r2SCAN gives VCuGe2 (vanadium copper germanide) (P4/nmm) a CIELAB lightness of 79, an a* (CIELAB colour) of -2, a b* value of 5 and a CIELAB chroma of 5.